Calculations on cubic Li₃As (trilithium arsenide) [Fm3̄m] with SevenNet-0 (machine-learned potential) yield a longitudinal sound speed in the polycrystalline material of 5.101 km/s, a polycrystalline transverse sound velocity of 2.683 km/s and an elastic Debye temperature θ_D of 367.8 K.

With PET-OMat-S (machine-learned potential), we obtain for TiN (titanium(III) nitride) a longitudinal sound speed in the polycrystalline material of 9.509 km/s, a polycrystalline transverse sound velocity of 5.360 km/s and an elastic Debye temperature θ_D of 834.5 K. As measured, it has a longitudinal speed of sound of 9.4 km/s (Brillouin scattering), a transverse speed of sound of 5.72 km/s (Brillouin scattering) and a Debye temperature of 636 K (rock-salt (B1)).

Calculations on L12 Pd₃Fe with SevenNet-l3i5 (machine-learned potential) yield a longitudinal sound speed in the polycrystalline material of 5.161 km/s, a polycrystalline transverse sound velocity of 2.584 km/s and an elastic Debye temperature θ_D of 351.5 K.

Calculations on SbO [Pm-3m] with MACE-MPA-0 (machine-learned potential) yield a longitudinal sound speed in the polycrystalline material of 4.853 km/s, a polycrystalline transverse sound velocity of 2.053 km/s and an elastic Debye temperature θ_D of 268.6 K.

With PET-MAD-S 1.6 (machine-learned potential), we obtain for cubic Ru2 Ta1 Ti1 [Fm3̄m] a longitudinal sound speed in the polycrystalline material of 4.897 km/s, a polycrystalline transverse sound velocity of 2.685 km/s and an elastic Debye temperature θ_D of 359.4 K.

With MACE-MPA-0 (machine-learned potential), we obtain for rock-salt BaTe [Fm-3m] a longitudinal sound speed in the polycrystalline material of 3.363 km/s, a polycrystalline transverse sound velocity of 1.953 km/s and an elastic Debye temperature θ_D of 182.2 K.

With MACE-MPA-0 (machine-learned potential), we obtain for cubic Cd1 Se4 V2 [Fd3̄m] a longitudinal sound speed in the polycrystalline material of 4.182 km/s, a polycrystalline transverse sound velocity of 1.909 km/s and an elastic Debye temperature θ_D of 223.2 K.

With GFN1-xTB (tight binding), we obtain for cubic GaAs (gallium monoarsenide) [Pa3̄] (on the lattice of InAs) a longitudinal sound speed in the polycrystalline material of 3.641 km/s, a polycrystalline transverse sound velocity of 2.109 km/s and an elastic Debye temperature θ_D of 241.5 K. When unstrained GaAs (F-43m) is measured, the longitudinal speed of sound is 5.24 km/s and the transverse speed of sound is 3.35 km/s (300 K). When unstrained GaAs (zincblende, F-43m) is measured, the Debye temperature is 344 K (300 K).